Computed values

[band alignment (HSE06, as a correction to r2SCAN+rVV10)] (10-10) wurtzite BeTe surface, against: CdTe: E_CBM − E_CBM(CdTe) for the most stable facet in HSE06 = 1.52 eV, hybrid-functional (HSE06) hole barrier ΔE_v from CdTe for the most stable surface = -0.18 eV, minimum band offset relative to CdTe (HSE06) = -0.18 eV
[band alignment (HSE06, as a correction to r2SCAN+rVV10)] (100) SiBAsO6 surface (space group P2_12_12_1), against: CdTe: E_CBM − E_CBM(CdTe) for the most stable facet in HSE06 = -0.09 eV, hybrid-functional (HSE06) hole barrier ΔE_v from CdTe for the most stable surface = 5.26 eV, minimum band offset relative to CdTe (HSE06) = -0.09 eV
[band alignment (HSE06, as a correction to r2SCAN+rVV10)] (001) K2Ba3Hf2O5ClF5 surface (space group P4/nmm), against: CdTe: E_CBM − E_CBM(CdTe) for the most stable facet in HSE06 = 3.41 eV, hybrid-functional (HSE06) hole barrier ΔE_v from CdTe for the most stable surface = 0.14 eV, minimum band offset relative to CdTe (HSE06) = 0.14 eV